First-principles data

formula, symmetry, system, functional, frequency of the lowest Γ-point optical mode (negative values denote imaginary frequencies) [cm-1]
PbCd4SeTe4, I4/mmm, -, r²SCAN, 25.71
PtOsCaSi2, I-4m2, -, MACE-MPA-0 (machine-learned potential), 110.3
In4SeS3, Cm, -0.5% biaxial strain in the (100) plane, HSE06+D3(BJ), 46.71
MgHg2Zn3S6, P3m1, at 1.5 GPa, HSE, 22.11